Computed values

crystal & case & functional & minimum S-Ir distance between adsorbate S and surface Ir [Å] \\
\hline
EtSH adsorbed on Ir(111), with a quarter layer of O in fcc hollows (2×2) & coverage 0.98 per nm², intact & vdW-DF2 & 2.45 \\